DFT results

orthorhombic ZrTi2C3 in Immm (+3.6% shear, axes [100] and [001]) was studied in PET-OMAD-S (machine-learned potential), where its E_strained − E_unstrained equals 8.509 meV atom⁻¹ and its shear stress equals 7.029 GPa.